Computed values

PBEsol on HSE06 geometries predicts that an In-for-Hf substitution (In(Hf)) in monoclinic HfO2 (charge 0, spin 1/2, about C1 symmetry, nucleus: Hf with 7 O at 2.07 to 2.18 Å, 2.07 Å from the atom with the most spin) (remark: a lower, rearranged state exists; the isotropic part lacks core polarization) has an isotropic hyperfine coupling constant of ¹⁷⁷Hf of -16.8 MHz and a ¹⁷⁷Hf anisotropic hyperfine parameter b (A∥ = a + 2b) of 0.48 MHz.